{"compound": "Ru single atom on pristine 1T-phase HfSe2 monolayer, free-standing", "method": "RPBE on r2SCAN+rVV10 geometries", "remark": "not checked against measurements; assumes that the spin changes freely", "out-of-plane migration barrier through the layer from the landing site [eV]": 1.51}
{"compound": "one V atom on free-standing pristine monolayer h-BN", "method": "rev-vdW-DF2 on r2SCAN+rVV10 geometries", "remark": "not checked against measurements; assumes that the spin changes freely", "out-of-plane migration barrier through the layer from the landing site [eV]": 4.62}
{"compound": "single Nb atom on freestanding pristine monolayer 1H-WSe2", "method": "r2SCAN+rVV10", "remark": "not checked against measurements; a trap on the path costs more to leave; assumes that the spin changes freely", "out-of-plane migration barrier through the layer from the landing site [eV]": 0.86}
{"compound": "one Mo atom on free-standing pristine monolayer h-BN, at 4% biaxial tension", "method": "RPBE on r2SCAN+rVV10 geometries", "remark": "not checked against measurements; assumes that the spin changes freely", "out-of-plane migration barrier through the layer from the landing site [eV]": 4.41}
{"compound": "Zr single atom + V_S(top) + V_S(bottom), same column, in free-standing 1H-NbS2 monolayer", "method": "r2SCAN+rVV10 on rev-vdW-DF2 geometries", "remark": "not checked against measurements; noisy, as this method makes the sheet falsely magnetic", "out-of-plane migration barrier through the layer from the landing site [eV]": 1.90}
{"compound": "single Cu atom on freestanding pristine monolayer InSe", "method": "RPBE on r2SCAN+rVV10 geometries", "remark": "not checked against measurements; may not be converged; a trap on the path costs more to leave", "out-of-plane migration barrier through the layer from the landing site [eV]": 0.30}
{"compound": "one Sb atom on unsupported monolayer h-BN with a four-atom pore (one N and its three neighbours missing)", "method": "RPBE on r2SCAN+rVV10 geometries", "remark": "not checked against measurements; the top is a crossing of two electronic states; assumes that the spin changes freely; leaving the opening costs more", "out-of-plane migration barrier through the layer from the landing site [eV]": 0.17}
{"compound": "Zr single atom on defective free-standing 1H-TaS2 monolayer with one missing Ta atom", "method": "rev-vdW-DF2", "remark": "not checked against measurements; a trap on the path costs more to leave; leaving the opening costs more", "out-of-plane migration barrier through the layer from the landing site [eV]": 0.02}
{"compound": "one Ga atom on free-standing nanoporous graphene with a H-terminated one-ring pore (6 C atoms removed, 6 rim atoms each bonded to one H)", "method": "r2SCAN+rVV10", "remark": "not checked against measurements", "out-of-plane migration barrier through the layer from the landing site [eV]": 1.77}
{"compound": "Al adatom on freestanding h-BN (monolayer) with a four-atom pore, made by removing one N and its three neighbours, with each of the 6 rim atoms capped by a single H", "method": "rev-vdW-DF2 on r2SCAN+rVV10 geometries", "remark": "not checked against measurements", "out-of-plane migration barrier through the layer from the landing site [eV]": 1.05}
{"compound": "one Ta atom on free-standing monolayer 1H-WS2 with a vacancy of one W and three of its S neighbours (cut from the upper face)", "method": "r2SCAN+rVV10", "remark": "not checked against measurements; leaving the opening costs more", "penetration barrier from above, relative to the landing site [eV]": 0.03, "penetration barrier from below, relative to the landing site [eV]": 0.94}
{"compound": "Ni single atom on defective free-standing 1H-MoTe2 monolayer with one missing Mo atom", "method": "HSE06+rVV10 on r2SCAN+rVV10 geometries", "remark": "not checked against measurements; a trap on the path costs more to leave; assumes that the spin changes freely", "out-of-plane migration barrier through the layer from the landing site [eV]": 0.05}
{"compound": "Hf adatom on suspended graphene with a double vacancy in which 4 of the edge carbons are substituted by O", "method": "rev-vdW-DF2 on r2SCAN+rVV10 geometries", "remark": "not checked against measurements; leaving the opening costs more", "out-of-plane migration barrier through the layer from the landing site [eV]": 1.27}
{"compound": "one Na atom on free-standing graphene with a single C vacancy, at 6% biaxial tension", "method": "RPBE on r2SCAN+rVV10 geometries", "remark": "not checked against measurements; the saddle is unconfirmed; assumes that the spin changes freely", "out-of-plane migration barrier through the layer from the landing site [eV]": 3.40}
{"compound": "Ir single atom on pristine 1T-phase ZrS2 monolayer, free-standing", "method": "rev-vdW-DF2 on r2SCAN+rVV10 geometries", "remark": "not checked against measurements; may not be converged", "out-of-plane migration barrier through the layer from the landing site [eV]": 1.81}
{"compound": "one Fe atom on free-standing monolayer 1H-MoS2 with one S vacancy in the upper face", "method": "HSE06+rVV10 on r2SCAN+rVV10 geometries", "remark": "not checked against measurements; assumes that the spin changes freely", "penetration barrier from above, relative to the landing site [eV]": 4.14, "penetration barrier from below, relative to the landing site [eV]": 2.74}
{"compound": "single Ag atom on freestanding monolayer h-BN with a divacancy", "method": "RPBE on r2SCAN+rVV10 geometries", "remark": "not checked against measurements; leaving the opening costs more", "out-of-plane migration barrier through the layer from the landing site [eV]": 0.24}
{"compound": "Hf single atom on pristine 1T-phase HfSe2 monolayer, free-standing", "method": "HSE06+rVV10 on r2SCAN+rVV10 geometries", "remark": "not checked against measurements; assumes that the spin changes freely", "out-of-plane migration barrier through the layer from the landing site [eV]": 1.76}
{"compound": "one Mo atom on a free-standing trigonal-prismatic (1H) NbS2 monolayer missing one S atom from its upper face", "method": "r2SCAN+rVV10 on rev-vdW-DF2 geometries", "remark": "not checked against measurements; a trap on the path costs more to leave; from below, a trap on the path costs more to leave; noisy, as this method makes the sheet falsely magnetic", "penetration barrier from above, relative to the landing site [eV]": 1.67, "penetration barrier from below, relative to the landing site [eV]": 1.73}
{"compound": "isolated Al atom on suspended graphene with a 555-777 reconstructed double vacancy", "method": "rev-vdW-DF2 on r2SCAN+rVV10 geometries", "remark": "not checked against measurements", "out-of-plane migration barrier through the layer from the landing site [eV]": 4.33}
{"compound": "one V atom on a free-standing octahedral (1T) HfS2 monolayer missing one S atom from its upper face", "method": "RPBE on r2SCAN+rVV10 geometries", "remark": "not checked against measurements; assumes that the spin changes freely", "penetration barrier from above, relative to the landing site [eV]": 2.19, "penetration barrier from below, relative to the landing site [eV]": 2.74}
{"compound": "Ag single atom on defective free-standing 1H-TaS2 monolayer with one missing Ta atom", "method": "rev-vdW-DF2", "remark": "not checked against measurements; a trap on the path costs more to leave; leaving the opening costs more", "out-of-plane migration barrier through the layer from the landing site [eV]": 0.08}
{"compound": "Cu adatom on free-standing graphene with a 21.8° tilt grain boundary of pentagon-heptagon pairs", "method": "r2SCAN+rVV10", "remark": "not checked against measurements", "out-of-plane migration barrier through the layer from the landing site [eV]": 5.04}
{"compound": "isolated Ir atom on suspended graphene with a 555-777 reconstructed double vacancy", "method": "HSE06+rVV10 on r2SCAN+rVV10 geometries", "remark": "not checked against measurements", "out-of-plane migration barrier through the layer from the landing site [eV]": 2.10}